Computed values

Ba2SbAs in Cm by r2SCAN+rVV10 → elastic constant (C44) 23.4 GPa, elastic constant (C55) 19.5 GPa, elastic constant (C66) 11.1 GPa, elastic constant (C15) 6.4 GPa, elastic constant (C25) -5.9 GPa, elastic constant (C35) 0.1 GPa